Gd3AlO6 (space group No. 36) was studied in HSE06, on the structure from r²SCAN, where its electronic dielectric constant equals 3.68.
Gd2ZrO5 (space group Cmcm) was studied in HSE06, on the structure from r²SCAN+U, where its electronic dielectric constant equals 3.54.
AgIn(SeO4)2 (space group No. 12) was studied in r2SCAN, where its electronic dielectric constant equals 3.28, its frequency of the softest optical mode at the Brillouin-zone center equals 41 cm⁻¹, its highest optical phonon frequency for q → 0 including the nonanalytic term equals 960 cm⁻¹, its wavenumber of the lowest infrared-active vibration equals 41 cm⁻¹ and its static birefringence Δn(0) equals 1.11.
tetragonal BaO2 (space group I4/mmm) was studied in PBE0, where its electronic dielectric constant equals 3.21, its frequency of the softest optical mode at the Brillouin-zone center equals 159 cm⁻¹ and its highest optical phonon frequency for q → 0 including the nonanalytic term equals 962 cm⁻¹.
Within r²SCANh, Zr5Ti7O24 (space group Pc) is found to have an electronic dielectric constant of 5.41, a frequency of the softest optical mode at the Brillouin-zone center of 69 cm⁻¹ and a highest optical phonon frequency for q → 0 including the nonanalytic term of 894 cm⁻¹.
Within r²SCANh, ordered Mg0.2Zn0.8O (space group No. 36) is found to have an electronic dielectric constant of 3.61, a frequency of the softest optical mode at the Brillouin-zone center of 104 cm⁻¹ and a highest optical phonon frequency for q → 0 including the nonanalytic term of 648 cm⁻¹.
Within r²SCANh, langasite-type Ca3Ga3TaSi2O14 is found to have an electronic dielectric constant of 3.16, a frequency of the softest optical mode at the Brillouin-zone center of 47 cm⁻¹ and a highest optical phonon frequency for q → 0 including the nonanalytic term of 1052 cm⁻¹.
Within r2SCAN, xenotime-type LuPO4 is found to have an electronic dielectric constant of 3.16, a frequency of the softest optical mode at the Brillouin-zone center of 119 cm⁻¹ and a highest optical phonon frequency for q → 0 including the nonanalytic term of 1195 cm⁻¹.